Calculations on TiZrZn2 (P4/mmm) (on the lattice of ScZrZn2) with PBEsol+DMFT yield a largest lasting moment of a d shell in the paramagnet of 0.249 μB, a largest instantaneous moment of a d shell of 1.767 μB and a mass enhancement of the quasiparticles of 1.190.
Calculations on PtPd2 (P-3m1) (+3% biaxial strain in the (0001) plane) with PBEsol+DMFT yield a largest lasting moment of a d shell in the paramagnet of 0.098 μB, a largest instantaneous moment of a d shell of 0.733 μB and a mass enhancement of the quasiparticles of 1.115.
Calculations on ε-FeSi (P213) (+1% biaxial strain in the (001) plane) with PBEsol+DMFT yield a largest lasting moment of a d shell in the paramagnet of 0.314 μB and a largest instantaneous moment of a d shell of 1.634 μB.
With PBEsol+DMFT, we obtain for RhAlLi₂O₄ (P2/m) a largest lasting moment of a d shell in the paramagnet of 0.051 μB and a largest instantaneous moment of a d shell of 0.986 μB.
Calculations on VTi₃C₂N₂ (R-3m) with PBEsol+DMFT yield a largest lasting moment of a d shell in the paramagnet of 0.760 μB, a largest instantaneous moment of a d shell of 1.897 μB and a mass enhancement of the quasiparticles of 1.633.
With PBEsol+DMFT, we obtain for TiVRhGa (F-43m) a largest lasting moment of a d shell in the paramagnet of 2.573 μB and a largest instantaneous moment of a d shell of 2.921 μB.
Calculations on TiMo2Co (Imm2) with PBEsol+DMFT yield a largest lasting moment of a d shell in the paramagnet of 0.684 μB, a largest instantaneous moment of a d shell of 1.774 μB and a mass enhancement of the quasiparticles of 1.725.
Calculations on CrRbF₆ (R-3) ((0001) plane strained biaxially by -1.2%) with PBEsol+DMFT yield a largest lasting moment of a d shell in the paramagnet of 0.994 μB and a largest instantaneous moment of a d shell of 1.661 μB.
With PBEsol+DMFT, we obtain for 1T-VS₂ (ε = +2.4% along [11-20], all other strain components zero) a largest lasting moment of a d shell in the paramagnet of 0.504 μB, a largest instantaneous moment of a d shell of 1.845 μB and a mass enhancement of the quasiparticles of 1.478.
With PBEsol+DMFT, we obtain for VPd (Pmma) (+0.75% uniaxial strain along [100]) a largest lasting moment of a d shell in the paramagnet of 0.829 μB, a largest instantaneous moment of a d shell of 2.133 μB and a mass enhancement of the quasiparticles of 1.763.
With PBEsol+DMFT, we obtain for tetragonal CuSrO₂ a largest lasting moment of a d shell in the paramagnet of 0.163 μB, a largest instantaneous moment of a d shell of 0.749 μB and a mass enhancement of the quasiparticles of 1.602.
With PBEsol+DMFT, we obtain for Cr₂La₂O₃S₂ (I4/mmm) (remark: not the ground state) a largest lasting moment of a d shell in the paramagnet of 3.815 μB and a largest instantaneous moment of a d shell of 3.886 μB.
With PBEsol+DMFT, we obtain for AuFeO2 (R-3m) a largest lasting moment of a d shell in the paramagnet of 4.745 μB and a largest instantaneous moment of a d shell of 4.770 μB.
Calculations on Ti2Sn3C5 (R3m) with PBEsol+DMFT yield a largest lasting moment of a d shell in the paramagnet of 0.027 μB and a largest instantaneous moment of a d shell of 1.470 μB.
Calculations on MoTaCN (R3m) with PBEsol+DMFT yield a largest lasting moment of a d shell in the paramagnet of 0.126 μB, a largest instantaneous moment of a d shell of 1.730 μB and a mass enhancement of the quasiparticles of 1.121.
With PBEsol+DMFT, we obtain for MoWTe4 (P-3m1) (2 + 2 superlattice) a largest lasting moment of a d shell in the paramagnet of 0.024 μB and a largest instantaneous moment of a d shell of 1.785 μB.
With PBEsol+DMFT, we obtain for YTiInAl (P4mm) (on the lattice of YScInAl) a largest lasting moment of a d shell in the paramagnet of 0.738 μB, a largest instantaneous moment of a d shell of 1.787 μB and a mass enhancement of the quasiparticles of 1.614.
With PBEsol+DMFT, we obtain for SrNiCuGa (R3m) a largest lasting moment of a d shell in the paramagnet of 0.060 μB, a largest instantaneous moment of a d shell of 0.940 μB and a mass enhancement of the quasiparticles of 1.137.
Calculations on HfTiIr2Zn2Ga2 (P-4m2) with PBEsol+DMFT yield a largest lasting moment of a d shell in the paramagnet of 0.033 μB, a largest instantaneous moment of a d shell of 1.602 μB and a mass enhancement of the quasiparticles of 1.032.
With PBEsol+DMFT, we obtain for hexagonal MoTe₂ a largest lasting moment of a d shell in the paramagnet of 0.072 μB and a largest instantaneous moment of a d shell of 1.785 μB.
Calculations on InCoSc₂ (P4/mmm) ((100) plane strained biaxially by -1.5%) with PBEsol+DMFT yield a largest lasting moment of a d shell in the paramagnet of 0.566 μB, a largest instantaneous moment of a d shell of 1.515 μB and a mass enhancement of the quasiparticles of 1.730.
With PBEsol+DMFT, we obtain for Ru₂Mo (I4/mmm) a largest lasting moment of a d shell in the paramagnet of 0.143 μB, a largest instantaneous moment of a d shell of 1.769 μB and a mass enhancement of the quasiparticles of 1.196.
With PBEsol+DMFT, we obtain for MnCaBr₄Cl₂ (C2) a largest lasting moment of a d shell in the paramagnet of 3.364 μB and a largest instantaneous moment of a d shell of 3.569 μB.
Calculations on HfNi2Si2 (I4/mmm) with PBEsol+DMFT yield a largest lasting moment of a d shell in the paramagnet of 0.048 μB, a largest instantaneous moment of a d shell of 0.963 μB and a mass enhancement of the quasiparticles of 1.133.